Computed values

At the DFT (r2SCAN) level, a neutral Rh-site vacancy in GaRh2CaGe [I4mm] (cell size N_atoms = 25) shows a mean outward shift of the defect site's first shell of neighbours of -0.236 Å and a largest shift of a host atom of 0.264 Å.